Task: estimate the HISS result for Siᵢ in 4H-silicon carbide (total magnetic moment 1 μB for q = +1 and 0 μB for q = 0) (remark: a lower state was found; one charge is never the lowest (negative U)).
Answer: total mass-weighted distortion ΔQ (+1/0) 0.89 amu^½ Å and largest single-atom relaxation between charge states +1 and 0 0.07 Å

Q: What does DD-r2SCAN give for Cᵢ in corundum (alumina) (net spin moment: 0 μB for charge +4, 1 μB for charge +3, metastable defect configuration for charge +4) (remark: the same atoms are lower as another defect; an unsure charge correction)?
A: The total mass-weighted distortion ΔQ (+4/+3) is 1.79 amu^½ Å and the largest single-atom relaxation between charge states +4 and +3 is 0.27 Å.